Calculated properties

HSE06 on r2SCAN geometries predicts that an O atom (bonded to 3 In and 1 Zn; 3.13 Å from the defect) at an O vacancy holding one H (charge -1; as H on metal; the missing O was bonded to 1 In and 2 Ga; nearest metals Ga at 1.5 Å, Ga at 1.7 Å, In at 2.7 Å, Zn at 3.1 Å and In at 3.5 Å) in amorphous phase of In-Ga-Zn-O with 1:3:2 cation stoichiometry (remark: such values missed their lab check; a learned potential made the glass; metals trap two of the electrons, and in HSE06 such forms are almost never as stable as charge +1) has a ¹⁷O C_Q of -2.03 MHz.